First-principles data

At the HSE06 level, O vacancy decorated with 2 H atoms near the amorphous SiO2/amorphous InGaZnO4 interface (3.1 Å into the amorphous InGaZnO4 from interface 2) (remark: one site in one model; the glass itself may hold the carrier; the passivant doesn't stay bonded at the defect; an unsure charge correction; this method missed its lab check) shows a (+4/+2) charge transition level above the a-InGaZnO4 VBM of 2.31 eV.